Computed values

underdense amorphous InGaZnO4 of density 5.24 g/cm³, O atom (bonded to 1 In, 1 Ga and 2 Zn; 3.28 Å from the defect) at an O vacancy (charge +2; the missing O was bonded to 1 Ga and 2 Zn; nearest metals Zn at 2.1 Å, Zn at 3.1 Å, Zn at 3.3 Å, Zn at 3.4 Å and In at 3.4 Å) / r²SCAN (remark: not checked against measurements; a learned potential made the glass; includes a lasting rearrangement of the glass; without the cell's charged background, about 0.2 eV higher per unit of positive charge; with the core hole its sign may differ) / initial-state O 1s binding-energy shift (relative to its element's mean in the defect-free film): 0.49 eV / initial-state O 1s binding-energy shift (relative to the same atom without the defect): 0.19 eV